GeSSe, sheet by RPBE+D3 (remark: doubtful) -> ionization energy 5.6 eV
Rb₂ClI(110) slab in P4/mmm, tetragonal, 14.6 Å thick layer by PBE+D3(BJ) -> ionization energy 5.1 eV
SnGeSe2 in Pmc21, sheet, 3 layers by rev-vdW-DF2 (remark: doubtful) -> ionization energy 4.9 eV
SnSiGe₂(112̄0) slab in R3m, rhombohedral, 4.2 Å thick hydrogen-passivated film by PBE -> ionization energy 5.0 eV
Sc2O3 in P-3m1, (0001) surface, 5.5 Å film by LDA -> ionization energy 7.5 eV
WMo₂S₆ in Cm, monoclinic, sheet, thickness 1 layer by optB88-vdW -> ionization energy 6.1 eV
SnGeO₄(001) slab in I4₁/a, tetragonal, 5.4 Å thick layer by r2SCAN -> ionization energy 8.1 eV
Mo2Se2STe, sheet by PBEsol -> ionization energy 5.3 eV